DFT results

With transition-state theory on PBEsol, we obtain for a single Sb adatom on the Mo(100) surface (remark: the same calculation in r2SCAN+rVV10 missed its lab check on barriers) a rate constant k_hop(25 °C) per path, easiest direction of 2.5e-10 s⁻¹, a rate constant k_hop(100 °C) per path, easiest direction of 7e-06 s⁻¹, a rate constant k_hop(250 °C) per path, easiest direction of 0.85 s⁻¹ and a rate constant k_hop(400 °C) per path, easiest direction of 560 s⁻¹.
With transition-state theory on RPBE with PBEsol's prefactor, we obtain for a single Cu adatom on one pseudomorphic layer of Ru grown on Pt(111) (remark: not checked against measurements; the added element's arrangement is assumed) a rate constant k_hop(25 °C) per path, easiest direction of 6.2e+09 s⁻¹, a rate constant k_hop(100 °C) per path, easiest direction of 2.1e+10 s⁻¹ and a rate constant k_hop(250 °C) per path, easiest direction of 8.4e+10 s⁻¹.
With transition-state theory on r²SCAN+rVV10, we obtain for an individual silver atom adsorbed on the (111) surface of copper under an equibiaxial compressive strain of 3% (remark: not checked against measurements; only a scale, as the barrier is under 3 kT) a rate constant k_hop(25 °C) per path, easiest direction of 3.7e+11 s⁻¹, a rate constant k_hop(100 °C) per path, easiest direction of 4.7e+11 s⁻¹, a rate constant k_hop(250 °C) per path, easiest direction of 6.1e+11 s⁻¹ and a rate constant k_hop(400 °C) per path, easiest direction of 7e+11 s⁻¹.
Calculations on a single Bi adatom on the Al(100) surface with transition-state theory on PBEsol with r²SCAN+rVV10's prefactor (remark: the same calculation in r2SCAN+rVV10 missed its lab check on barriers) yield a rate constant k_hop(25 °C) per path, easiest direction of 78 s⁻¹, a rate constant k_hop(100 °C) per path, easiest direction of 9000 s⁻¹, a rate constant k_hop(250 °C) per path, easiest direction of 2e+06 s⁻¹ and a rate constant k_hop(400 °C) per path, easiest direction of 4e+07 s⁻¹.
Calculations on an individual nickel atom adsorbed on the (110) surface of tungsten under an equibiaxial compressive strain of 3% with transition-state theory on r²SCAN+rVV10 (remark: not checked against measurements) yield a rate constant k_hop(25 °C) per path, easiest direction of 2700 s⁻¹, a rate constant k_hop(100 °C) per path, easiest direction of 150000 s⁻¹, a rate constant k_hop(250 °C) per path, easiest direction of 1.5e+07 s⁻¹ and a rate constant k_hop(400 °C) per path, easiest direction of 2e+08 s⁻¹.
Calculations on a single Y adatom on bare AlN(10-10) with transition-state theory on rev-vdW-DF2 with r²SCAN+rVV10's prefactor (remark: the same calculation in r2SCAN+rVV10 missed its lab check on barriers) yield a rate constant k_hop(25 °C) per path, easiest direction of 2.0 s⁻¹, a rate constant k_hop(100 °C) per path, easiest direction of 630 s⁻¹, a rate constant k_hop(250 °C) per path, easiest direction of 450000 s⁻¹ and a rate constant k_hop(400 °C) per path, easiest direction of 1.7e+07 s⁻¹.
With transition-state theory on HSE06//r²SCAN+rVV10 with r²SCAN+rVV10's prefactor, we obtain for one palladium atom adsorbed on a 1T-phase ZrS₂ monolayer (remark: the same calculation in r2SCAN+rVV10 missed its lab check on barriers) a rate constant k_hop(25 °C) per path, easiest direction of 6.7 s⁻¹, a rate constant k_hop(100 °C) per path, easiest direction of 1500 s⁻¹, a rate constant k_hop(250 °C) per path, easiest direction of 690000 s⁻¹ and a rate constant k_hop(400 °C) per path, easiest direction of 2.1e+07 s⁻¹.
With transition-state theory on PBEsol with r²SCAN+rVV10's prefactor, we obtain for a single Au adatom on Os(0001) (remark: the same calculation in r2SCAN+rVV10 missed its lab check on barriers; only a scale, as the barrier is under 3 kT) a rate constant k_hop(400 °C) per path, easiest direction of 1e+11 s⁻¹.
Calculations on a single B adatom on the Rh(100) surface with transition-state theory on PBEsol with r²SCAN+rVV10's prefactor (remark: the same calculation in r2SCAN+rVV10 missed its lab check on barriers; the saddle lies beneath the surface) yield a rate constant k_hop(25 °C) per path, easiest direction of 9.3e-11 s⁻¹, a rate constant k_hop(100 °C) per path, easiest direction of 4.4e-06 s⁻¹, a rate constant k_hop(250 °C) per path, easiest direction of 0.97 s⁻¹ and a rate constant k_hop(400 °C) per path, easiest direction of 890 s⁻¹.
With transition-state theory on RPBE with r²SCAN+rVV10's prefactor, we obtain for a single Na adatom on TiN(111), with a full layer of O in the places of the next N (remark: the same calculation in r2SCAN+rVV10 missed its lab check on barriers; an idealized termination; only a scale, as the barrier is under 3 kT) a rate constant k_hop(250 °C) per path, easiest direction of 2.4e+11 s⁻¹ and a rate constant k_hop(400 °C) per path, easiest direction of 4.4e+11 s⁻¹.
Calculations on an isolated Si adatom on single-layer WSe₂ with transition-state theory on HSE06//r²SCAN+rVV10 with r²SCAN+rVV10's prefactor (remark: the same calculation in r2SCAN+rVV10 missed its lab check on barriers; assumes that the spin changes freely along the path) yield a rate constant k_hop(25 °C) per path, easiest direction of 200000 s⁻¹, a rate constant k_hop(100 °C) per path, easiest direction of 4.3e+06 s⁻¹, a rate constant k_hop(250 °C) per path, easiest direction of 1.4e+08 s⁻¹ and a rate constant k_hop(400 °C) per path, easiest direction of 9.5e+08 s⁻¹.
Calculations on a single Sn adatom on the Au(111) surface with transition-state theory on PBEsol with r²SCAN+rVV10's prefactor (remark: the same calculation in r2SCAN+rVV10 missed its lab check on barriers; only a scale, as the barrier is under 3 kT) yield a rate constant k_hop(250 °C) per path, easiest direction of 1.1e+11 s⁻¹ and a rate constant k_hop(400 °C) per path, easiest direction of 2.1e+11 s⁻¹.